{"compound": "In4AlP4Sb", "space_group": "Cm", "method": "PBEsol+D3", "E_form [eV atom⁻¹]": -0.2}
{"compound": "LiInC12", "space_group": "P6/mmm", "method": "DFT (PBEsol)", "E_form [eV atom⁻¹]": 0.1}
{"compound": "tetragonal ZnCdSe₂", "space_group": "P4̄m2, No. 115", "method": "DFT (PBE)", "polycrystalline shear modulus in the Voigt-Reuss-Hill approximation [GPa]": 19.70, "Young's modulus (Voigt–Reuss–Hill average) [GPa]": 52.82, "C11 [GPa]": 83.56, "C12 [GPa]": 31.45, "C13 [GPa]": 48.21}
{"compound": "rock-salt ZrC", "space_group": "Fm-3m", "method": "rev-vdW-DF2", "remark": "without LO-TO splitting", "top zone-centre optical mode [cm-1]": 421, "lab value": "zone-centre TO phonon 13 THz (zone-centre optical mode, TO and LO not distinguished)"}
{"compound": "orthorhombic Al₂CuRu", "space_group": "Cmme, No. 67", "system": "ε_[100] = -1.2%, uniaxial", "method": "vdW-DF-C09", "cell volume per atom [Å^3/atom]": 13}
{"compound": "trigonal AlIn₂As₃", "space_group": "P3m1, No. 156", "method": "DFT (PBEsol)", "cell volume per atom [Å^3/atom]": 26}
{"compound": "CsCl-type TlBr", "method": "DFT-LDA", "remark": "doubtful", "conduction-band effective mass [m0]": 0.15, "lab value": "electron mass 0.5 m_e (cubic, polaron)"}
{"compound": "LiAgH2O2", "space_group": "Pma2", "system": "at 6 GPa", "method": "PET-MAD-S 1.6 (machine-learned potential)", "remark": "doubtful", "cell volume per atom [Å^3/atom]": 8}
{"compound": "zinc blende CuBr", "system": "+1% equibiaxial strain in (111)", "method": "HSEsol", "calculated VBM–CBM gap [eV]": 2.0, "lab value": "unstrained CuBr (cubic, F-43m): band gap 2.94 eV (293 K)"}
{"compound": "monoclinic Zn₃GeO₄", "space_group": "Cm, No. 8", "system": "P = 3 GPa", "method": "rev-vdW-DF2", "calculated VBM–CBM gap [eV]": 0.3}
{"compound": "GaTe", "system": "sheet, on the lattice of GaSe", "method": "DFT (PBEsol)", "electron affinity (EA) [eV]": 3.7}
{"compound": "Y5Si3H", "space_group": "P63/mcm", "method": "DFT (PBE)", "E_form [eV atom⁻¹]": -0.7}